| crystal | space group | case | functional | remark | result |
|---|---|---|---|---|---|
| trigonal La2Au6Tl intermetallic | P-3m1 | lattice parameters set to La2Au6Al values | HISS | - | density of states within about 0.2 eV of the Fermi energy 0.337 states/eV per atom |
| orthorhombic CoPdNi3 intermetallic | Imm2 | under uniaxial strain of +2.4% in the [001] direction, other dimensions fixed | DFT (r2SCAN) | - | density of states within about 0.2 eV of the Fermi energy 1.060 states/eV per atom; spin polarization near EF -73.66 %; largest atomic spin magnetic moment 2.043 μ_B |
| orthorhombic Ge3Si3C2 | Pmm2 | uniaxially strained by -1.2% along [001] | DFT (PBEsol) | - | density of states within about 0.2 eV of the Fermi energy 0.058 states/eV per atom; E(ε) − E(0) 1.010 meV atom⁻¹; applied uniaxial stress (σ > 0 for tension) -1.760 GPa |
| Y5LiIn4 | P4/mmm | +2.4% uniaxial strain along [100], other dimensions held | DFT (PBEsol) | - | density of states within about 0.2 eV of the Fermi energy 0.700 states/eV per atom; E(ε) − E(0) 2.692 meV atom⁻¹; applied uniaxial stress (σ > 0 for tension) 1.663 GPa |
| Ni3Si | Fm-3m | on the lattice of Mn3Si | DFT (PBEsol) | - | density of states within about 0.2 eV of the Fermi energy 0.687 states/eV per atom; ⟨vF⟩ 4.414 10⁵ m/s; largest atomic spin magnetic moment 0.000 μ_B |
| rhombohedral V3Mo2 intermetallic | R-3m | uniaxially strained by -3% along [11-20] | DFT (r2SCAN) | - | density of states within about 0.2 eV of the Fermi energy 0.763 states/eV per atom; E(ε) − E(0) 7.599 meV atom⁻¹; applied uniaxial stress (σ > 0 for tension) -6.030 GPa |
| Mn2IrCo2PdGa2 | P-4m2 | +2.4% biaxial strain in the (001) plane, other dimensions held | DFT (PBEsol) | - | density of states within about 0.2 eV of the Fermi energy 0.373 states/eV per atom; spin polarization near EF 61.55 %; largest atomic spin magnetic moment 3.280 μ_B; E(ε) − E(0) 18.48 meV atom⁻¹; avg. in-plane stress (+ = tension) 9.352 GPa |
| monoclinic Y4CNS2 | P2/m | - | DFT (r2SCAN) | - | density of states within about 0.2 eV of the Fermi energy 0.212 states/eV per atom |
| CoNi5In2 | I4/mmm | - | HISS | doubtful: the cell isn't fully relaxed | density of states within about 0.2 eV of the Fermi energy 0.256 states/eV per atom; spin polarization near EF 0.28 %; Hill-averaged shear modulus GH 40.77 GPa; polycrystalline Young's modulus (Hill) 108.2 GPa; elastic stiffness c11 157.1 GPa; elastic stiffness c12 57.05 GPa |
| triclinic Ag5Al4 intermetallic | P-1 | - | AM05 | - | density of states within about 0.2 eV of the Fermi energy 0.212 states/eV per atom |
| tetragonal CrNb2CN2 | I4/mmm | - | PBEsol+SOC | - | density of states within about 0.2 eV of the Fermi energy 0.428 states/eV per atom; largest atomic spin magnetic moment 1.824 μ_B; max. abs. orbital moment on a single atom 0.023 μ_B |
| tetragonal cadmium mercury telluride (CdHgTe2) | P4/mmm | - | LDA (VWN) | - | density of states within about 0.2 eV of the Fermi energy 0.508 states/eV per atom; ⟨vF⟩ 6.559 10⁵ m/s |
| tetragonal Ba2IrRhTa2F2 | P-4m2 | - | DFT (PBEsol) | - | density of states within about 0.2 eV of the Fermi energy 0.809 states/eV per atom |
| Y3Rh2AuIn3 | P-62m | - | WC | - | density of states within about 0.2 eV of the Fermi energy 0.647 states/eV per atom |
| Bi-IV | Cmce | -3% uniaxial strain along [010], other dimensions held | DFT (PBEsol) | - | density of states within about 0.2 eV of the Fermi energy 0.554 states/eV per atom; applied uniaxial stress (σ > 0 for tension) -2.694 GPa |
| rhombohedral CoGeO3 | R32 | - | DFT (PBEsol) | - | density of states within about 0.2 eV of the Fermi energy 0.623 states/eV per atom; spin polarization near EF -98.47 %; Hill-averaged shear modulus GH 87.59 GPa; polycrystalline Young's modulus (Hill) 231.2 GPa; elastic stiffness c11 337.6 GPa; elastic stiffness c12 179.0 GPa |
| tetragonal Cr8Ir intermetallic | I4/mmm | uniaxially strained by +1.5% along [001] | DFT (r2SCAN) | - | density of states within about 0.2 eV of the Fermi energy 0.931 states/eV per atom; applied uniaxial stress (σ > 0 for tension) 6.265 GPa |
| monoclinic WSTe | P2/m | - | DFT (PBEsol) | - | density of states within about 0.2 eV of the Fermi energy 0.354 states/eV per atom |
| full-Heusler LuNi2Sn | - | - | N12 | - | density of states within about 0.2 eV of the Fermi energy 0.617 states/eV per atom; ⟨vF⟩ 4.007 10⁵ m/s; Hill-averaged shear modulus GH 45.59 GPa; polycrystalline Young's modulus (Hill) 122.0 GPa; elastic stiffness c11 187.4 GPa; elastic stiffness c12 94.48 GPa |
| Ba5AuZn4 | P4/mmm | - | hybrid DFT (HSE06) | - | density of states within about 0.2 eV of the Fermi energy 0.802 states/eV per atom |
| cubic Sn | Pm-3m | - | LDA (VWN) | - | density of states within about 0.2 eV of the Fermi energy 0.574 states/eV per atom; ⟨vF⟩ 13.38 10⁵ m/s |
| tetragonal LuYMg6 intermetallic | P4/mmm | - | LDA (VWN) | doubtful | density of states within about 0.2 eV of the Fermi energy 0.901 states/eV per atom |
| rhombohedral Ta2Cr3Ni intermetallic | R-3m | - | DFT (PBEsol) | - | density of states within about 0.2 eV of the Fermi energy 1.371 states/eV per atom |
| tetragonal Ti3NbCoAl5 intermetallic | P4mm | uniaxially strained by -1% along [001] | DFT (PBEsol) | - | density of states within about 0.2 eV of the Fermi energy 0.738 states/eV per atom; E(ε) − E(0) 0.793 meV atom⁻¹; applied uniaxial stress (σ > 0 for tension) -1.538 GPa |